DFT results

Compound; Space group; Case; Functional; Result
BeCd4S2Se3; R3m, No. 160; -; DFT (PBEsol); enthalpy of formation -0.55 eV/atom
zinc-blende BeS; -; +3% (001) biaxial strain, out-of-plane dimension fixed; DFT (PBEsol); min. optical phonon freq. at Γ (imag. as negative) 528.9 cm-1
Co4Ni4AsP3; I4mm, No. 107; at 2.5 GPa; DFT (r2SCAN); "cell length a 4.897 angstrom; c lattice constant 11.14 angstrom; ρ 7.936 g/cc; mean NN distance 2.167 angstrom; minimum first-shell coordination distance d_min of As 2.205 angstrom; distance from arsenic to the furthest atom in its first coordination sphere 2.528 angstrom"
IrRh2Al3; Cmmm, No. 65; -; r2SCAN+rVV10; volume 13.2 Å3/atom